trigonal Zr4Mg2CN (space group P-3m1, trigonal), N_C^0, 32 atoms/cell by LDA -> density of states within about 0.4 eV of the Fermi level 0.659 states/eV per atom
trigonal Bi2Hf4SbAs (space group P-3m1, trigonal) by BEEF-vdW -> density of states within about 0.4 eV of the Fermi level 0.344 states/eV per atom